Simulation summary

Within PET-MAD-S 1.6 (machine-learned potential), MgCu6Zn6 in P6/mmm (remark: without LO-TO splitting) is found to have a highest zone-center phonon of 313 cm-1.
Within PBEsol, tetragonal Cs2PdI2Cl4 (100) in I4/mmm, #139 (thickness t = 8.0 Å) is found to have an electron affinity of 5.10 eV.
Within vdW-DF-cx, Ga7As5Sb2 in R3m (remark: doubtful: it includes the strain energy of another functional's geometry) is found to have a formation energy of -0.23 eV/atom.
A substitutional Zn impurity at the Ge site (Zn_{Ge}) in rutile GeO2 in P4_2/mnm, #136 (substitution level 1/16) was studied in PBEsol (remark: doubtful: the moment doesn't fit the electron count, so bands are partly filled on this k-mesh), where its net spin moment of the cell equals 0.912 μB and its largest spin moment on one atom equals 0.158 μB.
Neutral antisite Hf on the In sublattice (Hf_{In}) in orthorhombic intermetallic Hf2Zn3In in Fmmm, #69 (36-atom simulation cell, with respect to the elemental phases) was studied in r²SCAN, where its formation energy equals 1.46 eV.
Within HSE12, M-type GdTaO4 (010) in C2/c, #15 (thickness t = 16.5 Å) is found to have a calculated band gap of 5.67 eV.
Within LDA, a substitutional Sb impurity at the Sc site (Sb_{Sc}) (15-fold site) in hexagonal Sc5Si3 (scandium silicide) in P6_3/mcm, #193 (substitution level 1/20) (remark: doubtful: it includes the strain energy of another functional's geometry) is found to have a substitution energy of 1.33 eV.
Within SevenNet-l3i5 (machine-learned potential), o-TmMnO3 is found to have a volume of 11.4 Å³/atom.
Within PBEsol, a (010) surface slab of intermetallic HfCo6Zn5 (film thickness ~12 Å, {110}-oriented with respect to the parent cubic axes) is found to have a density of states within about 0.2 eV of the Fermi level of 1.319 states/eV per atom.
Within PBEsol, rhombohedral intermetallic Fe2CoNi in R3m, #160 is found to have a magnetic moment of 1.77 μB/atom.
Hf substituting for V in Ta5VSn2 in P-4m2 (1 in 4) was studied in PET-MAD-S 1.6 (machine-learned potential), where its substitution energy equals -0.36 eV.
Within WC, the neutral As vacancy (V_{As}) in a sheet of Te2As2Se (60-atom simulation cell) (remark: doubtful: the cells may differ in a second way, such as a distortion that only some of them made, so their differences needn't come from the stated change) is found to have a work function of 4.90 eV.
hexagonal intermetallic TaCo3 (0001) in P6_3/mmc, #194 (thickness t = 4.1 Å) was studied in PBEsol, where its work function equals 5.04 eV.
The neutral Rh vacancy (V_{Rh}) in orthorhombic intermetallic Ti2Rh in Cmcm, #63 (36-site supercell, μ_Ti at the Ti-rich limit) was studied in PBEsol, where its formation energy equals 1.00 eV.
tetragonal intermetallic Nb6NiCu (100) in I4/mmm, #139 (thickness t = 9.3 Å) was studied in WC (remark: doubtful: it includes the strain energy of another functional's geometry), where its surface energy equals 2.42 J/m2.
A neutral Al vacancy (next to 8 Cu and 4 Ti) in TiCu4ZnAl2 in P4/mmm (32-atom cell) was studied in r²SCAN+D3(BJ)-ATM, where its density of states within about 0.4 eV of the Fermi level equals 0.449 states/eV per atom.